Computed values

## K2NaP (P63/mmc)
r²SCAN results
electron band mass: 0.18 m_0

## powellite (calcium molybdate), -0.8% (100) biaxial strain
r²SCAN results
electron band mass: 2.76 m_0